First-principles data

According to r2SCAN+D3(BJ), ZrSeTe [P2_1/m] has a crystallographic density D_x of 5.734 g/cm^3, an avg. NN distance r_NN of 2.752 angstrom, a unit-cell edge length a of 6.586 angstrom, a lattice parameter b of 3.890 angstrom, a unit-cell parameter c of 6.735 angstrom and an interaxial angle β in the conventional cell of 91.78 deg. At the DFT (r2SCAN) level, SrMg2Au2Al2 [R-3m] shows a unit-cell edge length a of 4.455 angstrom, a unit-cell parameter c of 27.45 angstrom, a crystallographic density D_x of 6.168 g/cm^3 and an avg. NN distance r_NN of 2.791 angstrom. According to DFT (r2SCAN), Mg2NiAl [P6_3/mmc] ([1-100] axis strained uniaxially by -0.75%) has a DOS within ~0.2 eV of E_F of 0.319 states/eV per atom, an elastic strain energy of 0.319 meV atom⁻¹ and a uniaxial stress σ (positive in tension) of -0.858 GPa. According to DFT (r2SCAN), MgCo2BiO6 [R3] (at 4 GPa) has a volumetric change of -2.082 %.